DFT results

Within r2SCAN, Y3Ru intermetallic (No. 62) is found to have a 4d orbital population per Y atom (occupied states) of 2.0, a centre of gravity of the occupied Y 4d states with respect to the Fermi energy of -1.61 eV, a 4d orbital population per Ru atom (occupied states) of 7.6 and a centre of gravity of the occupied Ru 4d states with respect to the Fermi energy of -2.06 eV.
Within r2SCAN, Cs2CdFe(CN)6 (No. 225) is found to have a 5p orbital population per Cs atom (occupied states) of 6.0, a mean energy of the filled cesium 5p states measured from the valence band edge of -7.89 eV, a 4d orbital population per Cd atom (occupied states) of 9.9, a mean energy of the filled cadmium 4d states measured from the valence band edge of -6.78 eV, a 3d orbital population per Fe atom (occupied states) of 6.8 and a mean energy of the filled iron 3d states measured from the valence band edge of -1.41 eV.
Within r2SCAN, the calcium zirconium niobium nitride Ca4ZrNb3N8 (No. 166) is found to have a 4d orbital population per Zr atom (occupied states) of 2.2, a centre of gravity of the occupied Zr 4d states with respect to the Fermi energy of -4.56 eV, a 4d orbital population per Nb atom (occupied states) of 3.1, a centre of gravity of the occupied Nb 4d states with respect to the Fermi energy of -4.45 eV, a 2p orbital population per N atom (occupied states) of 4.3 and a centre of gravity of the occupied N 2p states with respect to the Fermi energy of -4.21 eV.
C10H16CoN2O4S4 (No. 14) was studied in r2SCAN+rVV10, where its 2p orbital population per N atom (occupied states) equals 2.8, its mean energy of the filled nitrogen 2p states measured from the valence band edge equals -7.75 eV, its 1s orbital population per H atom (occupied states) equals 0.6, its mean energy of the filled hydrogen 1s states measured from the valence band edge equals -6.23 eV, its 3d orbital population per Co atom (occupied states) equals 7.3 and its mean energy of the filled cobalt 3d states measured from the valence band edge equals -1.88 eV.
Hf4NiIr3 intermetallic (No. 139) was studied in r2SCAN, where its 5d orbital population per Hf atom (occupied states) equals 3.0, its centre of gravity of the occupied Hf 5d states with respect to the Fermi energy equals -3.41 eV, its 3d orbital population per Ni atom (occupied states) equals 8.9, its centre of gravity of the occupied Ni 3d states with respect to the Fermi energy equals -2.03 eV, its 5d orbital population per Ir atom (occupied states) equals 7.9 and its centre of gravity of the occupied Ir 5d states with respect to the Fermi energy equals -3.63 eV.
C4H14Cl4CuN2 (No. 14) was studied in r2SCAN+rVV10, where its 2p orbital population per N atom (occupied states) equals 3.9, its mean energy of the filled nitrogen 2p states measured from the valence band edge equals -7.90 eV, its 1s orbital population per H atom (occupied states) equals 0.6, its mean energy of the filled hydrogen 1s states measured from the valence band edge equals -6.05 eV, its 3d orbital population per Cu atom (occupied states) equals 9.4 and its mean energy of the filled copper 3d states measured from the valence band edge equals -2.05 eV.
the potassium thallium barium iodide KTlBa2I6 (No. 146) was studied in r2SCAN+rVV10, where its 3p orbital population per K atom (occupied states) equals 6.0, its mean energy of the filled potassium 3p states measured from the valence band edge equals -12.70 eV, its 6s orbital population per Tl atom (occupied states) equals 2.0, its mean energy of the filled thallium 6s states measured from the valence band edge equals -3.56 eV, its 6p orbital population per Tl atom (occupied states) equals 0.9 and its 5p orbital population per Ba atom (occupied states) equals 6.0.
GaMo4Se4S4 (No. 216) was studied in r2SCAN, where its 4s orbital population per Ga atom (occupied states) equals 1.0, its mean energy of the filled gallium 4s states measured from the valence band edge equals -7.91 eV, its 4p orbital population per Ga atom (occupied states) equals 1.8, its 4d orbital population per Mo atom (occupied states) equals 5.1, its mean energy of the filled molybdenum 4d states measured from the valence band edge equals -2.71 eV and its 4p orbital population per Se atom (occupied states) equals 4.5.
Zr2Mn3Ni intermetallic (No. 166) was studied in r2SCAN, where its 4d orbital population per Zr atom (occupied states) equals 3.2, its centre of gravity of the occupied Zr 4d states with respect to the Fermi energy equals -2.00 eV, its 3d orbital population per Mn atom (occupied states) equals 5.7, its centre of gravity of the occupied Mn 3d states with respect to the Fermi energy equals -2.41 eV, its 3d orbital population per Ni atom (occupied states) equals 8.8 and its centre of gravity of the occupied Ni 3d states with respect to the Fermi energy equals -2.30 eV.
Within r2SCAN+U+rVV10, Cs2MnBr4Cl2 (No. 139) is found to have a 3p orbital population per Cl atom (occupied states) of 5.5 and a mean energy of the filled chlorine 3p states measured from the valence band edge of -2.19 eV.
Ba2PdAu3Zn4 intermetallic (No. 115) was studied in r2SCAN, where its 5p orbital population per Ba atom (occupied states) equals 6.0, its centre of gravity of the occupied Ba 5p states with respect to the Fermi energy equals -13.76 eV, its 4d orbital population per Pd atom (occupied states) equals 9.7, its centre of gravity of the occupied Pd 4d states with respect to the Fermi energy equals -2.71 eV, its 5d orbital population per Au atom (occupied states) equals 9.8 and its centre of gravity of the occupied Au 5d states with respect to the Fermi energy equals -4.85 eV.
the cesium lead protactinium oxide Cs3Pb2PaO6 (No. 164) was studied in r2SCAN, where its 6d orbital population per Pa atom (occupied states) equals 1.8, its mean energy of the filled protactinium 6d states measured from the valence band edge equals -2.60 eV, its 5f orbital population per Pa atom (occupied states) equals 1.5, its mean energy of the filled protactinium 5f states measured from the valence band edge equals -1.57 eV, its 2p orbital population per O atom (occupied states) equals 4.9 and its mean energy of the filled oxygen 2p states measured from the valence band edge equals -1.61 eV.
PtC2N2H8Cl2 (No. 2) was studied in r2SCAN+rVV10, where its 2p orbital population per N atom (occupied states) equals 3.9, its mean energy of the filled nitrogen 2p states measured from the valence band edge equals -7.73 eV, its 1s orbital population per H atom (occupied states) equals 0.5, its mean energy of the filled hydrogen 1s states measured from the valence band edge equals -7.34 eV, its 5d orbital population per Pt atom (occupied states) equals 8.6 and its mean energy of the filled platinum 5d states measured from the valence band edge equals -2.52 eV.
RbK2OI (No. 123) was studied in r2SCAN+rVV10, where its 5p orbital population per I atom (occupied states) equals 5.7 and its mean energy of the filled iodine 5p states measured from the valence band edge equals -4.07 eV.
Within r2SCAN, ZrTi2Ni2Pd2As4 (No. 6) is found to have a 4d orbital population per Zr atom (occupied states) of 3.1, a centre of gravity of the occupied Zr 4d states with respect to the Fermi energy of -3.02 eV, a 3d orbital population per Ti atom (occupied states) of 2.9, a centre of gravity of the occupied Ti 3d states with respect to the Fermi energy of -2.26 eV, a 3d orbital population per Ni atom (occupied states) of 8.9 and a centre of gravity of the occupied Ni 3d states with respect to the Fermi energy of -2.30 eV.
C5H3BrO2 (P21/c) was studied in r2SCAN+rVV10, where its 4p orbital population per Br atom (occupied states) equals 5.0 and its mean energy of the filled bromine 4p states measured from the valence band edge equals -2.39 eV.